adsorbed Pt monomer on clean ZrO2(-111) (monoclinic phase) | rev-vdW-DF2 (remark: the same calculation in r2SCAN+rVV10 missed its lab check on barriers; the adatom is metastable, as it's lower once it enters or rearranges the surface; it may sink or react before it hops) | hopping diffusion barrier in the easiest direction: 0.889 eV
conversion of adsorbed H2 and I into adsorbed HI and H on Si-terminated HfSi(210) (axes b < c < a) | RPBE//rev-vdW-DF2 (remark: not checked against measurements) | reaction energy (each species adsorbed separately): 1.27 eV
amorphous In-Ga oxide (In:Ga = 2:1), O atom (bonded to 3 In at 2.07 to 2.24 Å), defect-free, quenched sample 8 | LAK on r2SCAN geometries (remark: such values missed their lab check; a learned potential made the glass) | quadrupole coupling C_Q of ¹⁷O: -3.76 MHz
α-cristobalite SiO2(101) with 4.9 single silanols per nm², band of the antisymmetric Si-O stretch of O bonded to two Si (one mode per cell) at the reacting site after the step Si-O-H* + HfCl4 → Si-O-HfCl3* + HCl (earlier: SiCl4 binds at O-H and loses Cl as HCl, then H2O replaces the grafted group's Cl with OH, releasing HCl (three times)), 1.6 nm² cell | r2SCAN+rVV10 (remark: such values missed their lab check in r2SCAN+rVV10; the product may have lower forms) | harmonic wavenumber: 1194 cm-1 | harmonic wavenumber with D in place of H: 1192 cm-1
c-In2O3, F–Hf defect pair (F_i–Hf_In), charge +1, spin 1/2, on the In site with 6 O at a mean 2.19 Å, about C1 symmetry, nucleus: O with 4 In at 2.13 to 2.23 Å, 2.62 Å from the atom with the most spin | HSE (remark: a lower, rearranged state exists) | isotropic ¹⁷O hyperfine coupling a: -11.4 MHz | axial ¹⁷O hyperfine coupling b (A∥ = a + 2b): -12.0 MHz | quadrupole coupling eQVzz/h of ¹⁷O: -1.14 MHz | field-gradient asymmetry η: 0.86 | net spin on the atom (in its Voronoi cell): 0.066 electrons | net s spin on the atom (in its PAW sphere): 0.002 electrons
the reaction HI* → H* + I* on Ir(111) precovered with 2.9 PF3 per nm², 1.03 nm² cell | harmonic transition-state theory on RPBE//rev-vdW-DF2 (remark: any barrier to entering the layer is left out; the saddle is mainly another motion than the bond's breaking) | log10 of the reaction probability per collision from the gas (300 °C, if the layer doesn't block it): -3.3
4H-SiC (P63mc), Cl on C's site, 4H polytype, charge +2, Cs symmetry | r²SCAN | mean distance from Cl to 3 Si neighbours (for the defect's Cl): 2.263 Å | net spin moment: 1 μB
gaseous Mo(NtBu)Cl2, name: (tert-butylimido)dichloromolybdenum | G0W0@ωB97X-D3(BJ)//ωB97X-D3(BJ) (remark: not checked against measurements) | binding energy of occupied level 1 (counted from the highest, with levels of like energy grouped): 8.4 eV | binding energy of occupied level 2 (counted from the highest, with levels of like energy grouped): 9.0 eV | binding energy of occupied level 3 (counted from the highest, with levels of like energy grouped): 10.3 eV | binding energy of occupied level 4 (counted from the highest, with levels of like energy grouped): 11.0 eV | binding energy of occupied level 5 (counted from the highest, with levels of like energy grouped): 11.5 eV | binding energy of occupied level 6 (counted from the highest, with levels of like energy grouped): 11.5 eV
V adatom on free-standing O-doped 1H-MoTe2 monolayer (one upper-face Te replaced by O) | HSE06+rVV10 on r2SCAN+rVV10 geometries (remark: the same calculation in r2SCAN+rVV10 missed its lab check) | binding energy (at its deepest site, against the free atom, positive if bound): 3.59 eV | energy relative to the free atom (at the transition state for passing through): -0.91 eV | energy relative to an adatom on the pristine sheet (at its deepest site): -1.95 eV | energy relative to an adatom on the pristine sheet (at the transition state for passing through): 0.73 eV
SiO2 on strained Si0.75Ge0.25(110) lattice-matched in plane to Si, added F atom (bonded to 1 Si at 1.61 Å; 0.3 Å into the amorphous SiO2 from the interface) at a Si dangling bond (backed by two Si and one Ge) with added F (charge 0; 0.3 Å into the Si0.75Ge0.25 from the interface) in a stack | HSE (remark: one small model of the interface) | intrinsic-atomic-orbital (IAO) charge of F (ground state): -0.54 e
ZrN(100) surface carrying 4.8 adsorbed bromine atoms per nm², with no adsorbates beforehand, 0.84 nm^2 surface supercell | r2SCAN+rVV10 | work function: 5.50 eV | change in work function from the unmodified surface: 3.21 eV
adlayer of tmeda on Al-terminated Ni2Al3(10-11), 1.21 nm² cell, tmeda: tetramethylethylenediamine | rev-vdW-DF2 | work function (0.8 per nm²): 2.46 eV | mean Bader charge per adsorbate (0.8 per nm²): -0.33 e | work function (1.7 per nm²): 2.22 eV | mean Bader charge per adsorbate (1.7 per nm²): -0.29 e | work function (2.5 per nm²): 1.83 eV | mean Bader charge per adsorbate (2.5 per nm²): -0.21 e